First-principles data

Ti2PtCuIn2 (P-6m2, No. 187); HSE06 hybrid DFT; density of states within about 0.2 eV of the Fermi level 0.533 states/eV per atom
MgZnSSe (Cc); PET-OMAD-S (machine-learned potential); volume 22.5 Å³/atom
LiNaNb2S6 (Pmm2); DFT (PBEsol); calculated smallest direct gap 0.311 eV
Zn3CdAt8 (P-3m1, No. 164); HISS+SOC (remark: doubtful: it includes the strain energy of another functional's geometry); energy of mixing from CdAt2 and ZnAt2 in the P-3m1 structure 4.274 meV/atom
Yb3LuCo8 (P-4m2, No. 115); DFT (PBEsol) (remark: doubtful); mean distance to the nearest neighbour 2.602 Å; lattice constant a 4.946 Å; lattice constant c 6.993 Å; mean distance from Yb to its 16 nearest neighbours 2.933 Å; mean distance from Lu to its 16 nearest neighbours 2.927 Å
Ti2WNi (P4/mmm, No. 123); DFT (PBEsol); volume 14.4 Å³/atom
Ca2AgIn (P4/mmm, No. 123); DFT (PBEsol); volume 25.8 Å³/atom
ZnCuP2O7 (P1, No. 1); SevenNet-l3i5 (machine-learned potential); bulk modulus 78 GPa
Cs3TlF4 (R3m, No. 160), under biaxial strain of -1% in the (0001) plane; r2SCAN meta-GGA; lowest optical phonon at the zone centre (negative if imaginary) 34.37 cm⁻¹
TlMgYCl6 (P312); vdW-DF2; lowest optical phonon at the zone centre (negative if imaginary) 33.09 cm⁻¹
bcc sulfur hexafluoride (Im-3m, No. 229), pressure: 2 GPa; r2SCAN+D3(BJ) (remark: without LO-TO splitting); highest zone-center phonon 880 cm-1
YSi2TaS8 (I-4m2); HSE06 hybrid DFT; calculated band gap 1.75 eV
VTaCN (P-6m2, No. 187); r2SCAN meta-GGA; formation energy -0.82 eV/atom
HfFe5S6 (P-31m, No. 162); rSCAN (remark: not the ground state; doubtful: the run may have ended in a false, metastable or unconverged electronic or spin state); magnetic moment 1.04 μB/atom
AlB2PAs2 (Imm2, No. 44); HSE06 hybrid DFT; calculated smallest direct gap 2.043 eV; hole mass (harmonic mean over directions) 0.267 m_e
Ti2WAl (P4/mmm, No. 123); rMS-RPBEl; volume 16.2 Å³/atom